With rev-vdW-DF2, we obtain for the reaction TiO(CH3CH(CH3)O)2* → Ti(CH3CH(CH3)O)2* + O* on N/Ti-terminated TiN(100) a stretched Ti-O bond length in the TS geometry (bond breaking) of 3.54 Å, an abs(ν_imag) at the TS, rigid slab of 37 cm^-1, a q_ads(TS), net Bader charge of -0.53 e and a ΔZPE‡ (forward) of -0.02 eV.